DFT results

SrRhGa2 in Cmcm
functional: r2SCAN
bare intraband plasma frequency ħω_p: 4.66 eV
minimum unscreened ħω_p over polarizations: 3.12 eV
energy of the lowest plasmon mode: 12.93 eV
plasmonic figure of merit −ε′/ε″ at 633 nm: 0.79
α_s (opaque sample): 39 %
VLT (10 nm film): 44 %